DFT results

When Ba₂Cd₂Au₄ZnAg (#21) is calculated with PBEsol, the mean interatomic distance between zinc and its 8 nearest neighbouring atoms is 2.894 Å.